Simulation summary

With r2SCAN, we obtain for GaIrTiSr (F-43m) a volume per atom of 18.0 Å3/atom.
With HISS, we obtain for AgSn4 (Ccce) (remark: doubtful) a mean density of states in a window of roughly ±0.2 eV centred on E_F of 0.384 states/eV per atom.